{"formula": "amorphous InGaZnO4 cooled from the melt at 3 K/ps", "case": "Ga atom (bonded to 4 O; 2.61 Å from the defect) at an O vacancy (charge 0; the missing O was bonded to 2 Ga and 1 Zn; nearest metals Zn at 1.4 Å, Ga at 1.6 Å, Ga at 2.6 Å, Ga at 3.2 Å and Zn at 3.5 Å)", "xc": "r2SCAN", "remark": "such values missed their lab check; a learned potential made the glass", "NQCC C_Q for Ga-71 [MHz]": 24.8, "quadrupolar asymmetry parameter η_Q": 0.75}
{"formula": "α-cristobalite SiO2(101) surface with 4.9 single silanol groups per nm²", "case": "P atom (bonded to 5 F, and to O of the surface) of intact adsorbed PF5, surface coverage 0.61 nm⁻²", "xc": "r2SCAN ΔSCF on r2SCAN+rVV10 geometries", "remark": "not checked against measurements; at best metastable, as a reacted form is lower", "P 2p3/2 XPS peak shift in binding energy, referenced to P with 5 bonded F neighbours in PF5 vapour [eV]": -1.89, "initial-state P 2p3/2 chemical shift referenced to P bonded to 5 F atoms in the free PF5 molecule [eV]": -0.73, "final-state contribution to the P 2p3/2 core-level shift relative to P bonded to 5 F in gas-phase PF5 [eV]": -1.16}